Calculated properties

With AM05, we obtain for triclinic Ga5Co4Ca2Ge (space group P1) (far pair) a density of electronic states g(E) within roughly 0.4 eV on either side of the Fermi level of 0.648 states/eV per atom.
With r2SCAN, we obtain for Zn substituting for Al (Zn_Al) (13-fold site) in hexagonal Al4Zr5 (space group P6_3/mcm) (1 in 16) a density of electronic states g(E) within roughly 0.4 eV on either side of the Fermi level of 0.786 states/eV per atom.
Calculations on Pb substituting for Ta (Pb_Ta) in tetragonal MoTaN (space group P4/nmm) (1 in 8) with HISS yield a density of electronic states g(E) within roughly 0.4 eV on either side of the Fermi level of 0.235 states/eV per atom.
Calculations on a neutral vacancy on the Sn sublattice (V_Sn) in hexagonal SnCa3 (space group P6_3/mmc) (24-atom cell) with HSE06 yield a density of electronic states g(E) within roughly 0.4 eV on either side of the Fermi level of 0.523 states/eV per atom.
Calculations on vanadium substituting for Ta in orthorhombic FeTaAs (space group Pnma) (1 in 8) with N12 yield a density of electronic states g(E) within roughly 0.4 eV on either side of the Fermi level of 0.644 states/eV per atom.
Calculations on L12 AlCu3 with PBEsol yield a density of electronic states g(E) within roughly 0.4 eV on either side of the Fermi level of 0.298 states/eV per atom.
Calculations on Ni substituting for Pd (Ni_Pd) in monoclinic Cu4Pd (space group C2/m) (1 in 6) with r2SCAN yield a density of electronic states g(E) within roughly 0.4 eV on either side of the Fermi level of 0.333 states/eV per atom.
With TM, we obtain for La substituting for U (La_U) in tetragonal InCo2U2 (space group P4/mbm) (1 in 12) a density of electronic states g(E) within roughly 0.4 eV on either side of the Fermi level of 1.705 states/eV per atom.